DD-PBE0 on HSE06 geometries run on wurtzite GaN (P63mc), Mn on Ga's site, charge +2, spin 1, about C3v symmetry, nucleus: Mn with 4 N at 1.81 Å, part of the defect and with the most spin (remark: not checked against measurements) finished: manganese-55 quadrupolar coupling constant = 3.64 MHz
PBEsol on HSE06 geometries run on beta-Si₃N₄, Mn-on-Si substitution, charge 0, spin 3/2, about Cs symmetry, nucleus: Mn with 4 N at 1.80 to 1.85 Å, part of the defect and with the most spin (remark: not checked against measurements) finished: manganese-55 quadrupolar coupling constant = -83.0 MHz
DD-PBE0 on HSE06 geometries run on 4H-SiC (P63mc), Mn on Si's site, 4H polytype, charge 0, spin 3/2, on the hexagonal site of Si, about C3v symmetry, nucleus: Mn with 4 C at 1.96 to 2.00 Å, part of the defect and with the most spin (remark: not checked against measurements; may be spin-contaminated) finished: manganese-55 quadrupolar coupling constant = -91.6 MHz